Computed values

- orthorhombic Cs$_{2}$Zn$_{7}$CdP$_{2}$As$_{4}$ (space group Fmm2): r2SCAN V/N 23 Å³/atom
- rhombohedral Ca$_{4}$RhAu$_{3}$ (space group R$\bar{3}$m), point defect Rh$_{Au}^{0}$ (14-fold site), pure-element reservoirs, 32-atom supercell: r2SCAN (remark: doubtful) defect formation energy 0.9 eV
- tetragonal Li$_{2}$PbGeSe$_{4}$ (space group I$\bar{4}$2m), (1 0 0) surface, 3.4 Å slab: HSE06 calculated energy band gap 2.5 eV
- hexagonal Nb$_{2}$ZnAl$_{3}$ (space group P6$_{3}$/mmc), (10$\bar{1}$0) surface, 13.3 Å slab: optB88-vdW E$_{vac}$ − E$_{F}$ 4.4 eV